Calculated properties

HSE06 gives Bi in place of Si at the interface of NiSi2(110) on Si(110) (1.59×10¹⁴ per cm²) (remark: an idealized interface; the same calculation in r2SCAN failed its lab check) an energy relative to the main interface site (in place of Si, in the interior of Si) of 0.68 eV, an energy relative to the main interface site (in place of Si, in the third atomic layer of Si) of 0.40 eV, an energy relative to the main interface site (in place of Si, in the second atomic layer of Si) of 0.06 eV, an energy relative to the main interface site (in place of Si, in the first atomic layer of Si) of 0.00 eV and an energy relative to the main interface site (in place of Si, in the interior of NiSi2) of 1.51 eV.